Calculated properties

RhCoPt2 (R-3m), (11-20) surface, 8.1 Å film by HSEsol -> magnetic moment per atom 1.16 Bohr magnetons per atom
Ni5Cu4 (I4/mmm), (001) surface, 7.0 Å film by HSE06 (remark: doubtful: the cells may be in different spin or electronic states, so their differences needn't come from the stated change) -> magnetic moment per atom 0.47 Bohr magnetons per atom
tetragonal NiCoFeMn (I-4m2), (100)-oriented surface, 3.5 Å film by r²SCAN -> magnetic moment per atom 2.43 Bohr magnetons per atom
MgLa3Ce3Sn (P-4m2) by PBEsol -> magnetic moment per atom 0.30 Bohr magnetons per atom
rhombohedral Al6NiCo (R3m) by r2SCAN+rVV10 -> magnetic moment per atom 0.25 Bohr magnetons per atom
trigonal NiMg2O3 (P-3m1), (11-20)-oriented surface, 8.9 Å film by HSE06 -> magnetic moment per atom 0.33 Bohr magnetons per atom
L12 Fe3Ga (Pm-3m) by LDA -> magnetic moment per atom 1.69 Bohr magnetons per atom
cubic CrKCs2Br6 (Fm-3m), (110)-oriented surface, 11.8 Å film by HSE12 -> magnetic moment per atom 0.30 Bohr magnetons per atom